Calculated properties

With PET-OMat-S+D3(BJ) (machine-learned potential), we obtain for the (100) surface of Cs2SnBr4I2 [I4/mmm] (7.9 Å film) an E_surf of 0.2 J m⁻².